Computed values

Within PBEsol on r2SCAN geometries, solute Os atoms in B2 Ti1 (P6/mmm) (element-rich limits at μi = μi(pure element) or where a vacancy formation energy reaches zero, other compounds neglected) (remark: the same calculation in r2SCAN missed its lab check; may not be converged with the cell's size; this route is in doubt) is found to have an equilibrium activation energy for diffusion by the Ti vacancy mechanism, relative to its most stable site (Ti-rich limit) of 10.85 eV and a B-rich equilibrium activation enthalpy of diffusion via V_Ti, with its most stable site as the zero of energy of 7.47 eV.
Within optB86b-vdW on r2SCAN geometries, solute Ag atoms in Si2 Ti1 (Cmcm) (element-rich limits at μi = μi(pure element) or where a vacancy formation energy reaches zero, other compounds neglected) (remark: the same calculation in r2SCAN missed its lab check; this route is in doubt) is found to have an equilibrium activation energy for diffusion by the Ti vacancy mechanism, relative to its most stable site (Ti-rich limit) of 11.12 eV and a Si-rich equilibrium activation enthalpy of diffusion via V_Ti, with its most stable site as the zero of energy of 6.88 eV.
Solute Sb atoms in Si3 Ti5 (P63/mcm) (element-rich limits at μi = μi(pure element) or where a vacancy formation energy reaches zero, other compounds neglected) was studied in optB86b-vdW on r2SCAN geometries (remark: the same calculation in r2SCAN missed its lab check; this route is in doubt), where its equilibrium activation energy for diffusion by the Ti vacancy mechanism, relative to its most stable site (Ti-rich limit) equals 8.47 eV and its Si-rich equilibrium activation enthalpy of diffusion via V_Ti, with its most stable site as the zero of energy equals 4.46 eV.